Simulation summary

Formula & Symmetry & System & Method & Remark & Result \\
\hline
BeGeN2 & Pna21 & (010) surface, 5.9 Å film & vdW-DF2 & - & IP 6.5 eV \\
Mo$_2$WTa$_2$ (010) surface & Fmm2 & 6.8 Å thick film & MS0 & - & work function 4.8 eV \\
La$_4$BBrCl$_4$ & C2/m & - & DFT (r2SCAN) & - & length of lattice vector a 18.29 Å; lattice parameter b 4.155 Å; unit cell dimension c 8.571 Å; ρ 4.214 g/cm³; average distance from each atom to its closest neighbor 2.852 Å; conventional unit-cell parameter β 107.5 degrees \\
MnTe$_2$S$_6$ & C2/m & 2D sheet, 2-layer slab & DFT (LDA) & doubtful: the gap is so narrow that the bands may be crossed or inverted & theoretical band gap 0.1 eV \\
NiMg$_2$Br$_6$ & C2/m & sulfur substitutional on bromine (next to 2 Mg and 1 Ni), 1 out of 18 & hybrid DFT (HSE06) & doubtful: it includes the strain energy of another functional's geometry & substitutional energy 2.3 eV \\
TaTi$_2$Ge$_6$ & C222 & - & DFT (PBEsol) & - & Debye temperature from elastic constants 467.0 K \\
huntite-type Fe$_3$LaB$_4$O$_{12}$ & - & neutral boron vacancy (site 2 of 2), 40-atom simulation cell & DFT (LDA) & not the ground state & net spin magnetization integrated over the cell 27 Bohr magnetons; maximum local spin moment 4.175 Bohr magnetons \\
PdGd$_2$BaO$_5$ & P4/mbm & - & hybrid DFT (HSE06) & - & theoretical widest DOS gap near the Fermi level E$_F$ 4.102 eV; theoretical energy of the lowest unoccupied state relative to the highest occupied state 4.102 eV; maximum local spin moment 6.918 Bohr magnetons \\
Cd$_2$BaCs$_2$Te$_4$ (010) surface & C2/m & 4.7 Å thick film & hybrid DFT (HSE06) & - & conduction band minimum below the vacuum level 2.0 eV \\
Ru$_2$MoNb$_3$ (100) surface & Cmmm & 8.9 Å thick film & DFT (r2SCAN) & - & average distance from each atom to its closest neighbor 2.675 Å; slab thickness d between the centres of the outermost atoms 6.820 Å; minimum atomic pair distance r$_{min}$ 2.574 Å \\
CaSn2O3 & Pnma & sheet, 2 layers & TPSS & - & conduction band minimum below the vacuum level 3.0 eV \\
Zr2CrZn & P4/mmm & (110) surface, 11.5 Å film & DFT (r2SCAN) & - & work function 4.2 eV \\
Rb4Mg4Bi3As & I4mm & - & r2SCAN+D4 & doubtful: it includes the strain energy of another functional's geometry & enthalpy of mixing ΔH$_{mix}$ from the P4/nmm end members RbMgAs and RbMgBi 11.93 meV/atom \\
TiW7 & Im-3m & neutral W vacancy (next to 8 W), 32-atom cell, W-rich & DFT (PBEsol) & - & defect formation energy 4.6 eV \\
Ag$_2$Ni$_3$Ca & Cmmm & - & DFT (r2SCAN) & - & density of states within about 0.4 eV of the Fermi energy 1.006 states/eV per atom \\
PtCo$_2$Ti & P4/mmm & - & DFT (r2SCAN) & doubtful: a missing or small moment may come from starting with too little spin, or none & formation energy -0.4 eV per atom \\
Y$_2$La$_2$Ba$_3$O$_9$ & R3 & - & SCAN & doubtful: it includes the strain energy of another functional's geometry & formation energy -3.5 eV per atom \\
CuCaAs & P$\bar{6}$2m & - & DFT (r2SCAN) & - & volume per atom 19 Å³/atom \\
Hg$_4$Pd$_3$Zr & I4/mmm & - & DFT (PBEsol) & - & formation energy -0.1 eV per atom \\
ZrTa2Ir9 & P4/mmm & neutral Ir-on-Ta antisite, 24-atom cell, from the pure elements & DFT (r2SCAN) & - & defect formation energy 3.9 eV \\
LaBrI$_2$ (001) surface & P2$_1$/m & 7.5 Å thick film & HSEsol+SOC & - & IP 7.0 eV \\
HfWC & P31m & Nb substituting for W, 11.1% Nb & DFT (r2SCAN) & - & density of states within about 0.4 eV of the Fermi energy 0.462 states/eV per atom \\
Os$_4$Si$_3$Ge & R3 & - & GW (G0W0@PBEsol) & - & theoretical band gap 0.8 eV \\
PbSn$_3$Se$_2$Te$_2$ & Fmm2 & - & r2SCAN+rVV10+SOC & - & volume per atom 31 Å³/atom \\